Computed values

Sc5HfSb6 (C2/m) was studied in r2SCAN+rVV10, where its DOS-weighted average of E − E_F over occupied Sb 5p states equals -2.98 eV.

La3AsTe2 (Immm) was studied in r2SCAN+rVV10, where its DOS-weighted average of E − E_F over occupied As 4p states equals -2.70 eV, its number of 5s electrons per tellurium atom in filled states equals 1.6, its DOS-weighted average of E − E_F over occupied Te 5s states equals -12.13 eV, its number of 5p electrons per tellurium atom in filled states equals 4.4 and its DOS-weighted average of E − E_F over occupied Te 5p states equals -3.88 eV.

Within r2SCAN+rVV10, CsYbSe2 (P63/mmc) is found to have a DOS-weighted average of E − E_F over occupied Se 4p states of -1.55 eV.

Within r2SCAN+rVV10, La6P3TeSe2 (C2/m) is found to have a DOS-weighted average of E − E_F over occupied Te 5s states of -11.93 eV, a number of 5p electrons per tellurium atom in filled states of 4.4, a DOS-weighted average of E − E_F over occupied Te 5p states of -3.65 eV, a number of 4p electrons per selenium atom in filled states of 4.6 and a DOS-weighted average of E − E_F over occupied Se 4p states of -4.00 eV.